Calculated properties

Task: estimate the r2SCAN result for hydrogen interstitial defect in amorphous In-Ga-Zn oxide of metal composition In:Ga:Zn = 1:1:2 (mean over O sites coordinated by 2 In and 1 Ga) (remark: a learned potential made the glass; not checked against measurements).
Answer: energy relative to the mean O site, charge state +1 -0.02 eV

Task: estimate the r2SCAN result for hydrogen interstitial defect in amorphous In-Ga-Zn oxide of metal composition In:Ga:Zn = 3:2:1 (mean over O sites coordinated by 2 Ga and 1 Zn) (remark: a learned potential made the glass; not checked against measurements).
Answer: energy relative to the mean O site, charge state +1 0.11 eV

Q: What does r2SCAN give for hydrogen interstitial (H_i) in low-density amorphous InGaZnO4, density 5.24 g/cc (mean over O sites coordinated by 2 In and 1 Zn) (remark: a learned potential made the glass; not checked against measurements)?
A: The energy relative to the mean O site, charge state +1 is -0.31 eV.

Q: What does r2SCAN give for oxygen vacancy in amorphous indium–gallium–zinc oxide (In:Ga:Zn atomic ratio 5:1:6) (mean over O sites coordinated by 2 In and 1 Zn) (remark: a learned potential made the glass; not checked against measurements)?
A: The energy relative to the mean O site, charge state +2 is -0.04 eV.